With PET-OMat-S (machine-learned potential), we obtain for GaInPSb (Cm) (uniaxial [001] strain of -2.4%) an energy relative to the unstrained cell of 2.563 meV/atom and a uniaxial stress, positive in tension of -1.169 GPa.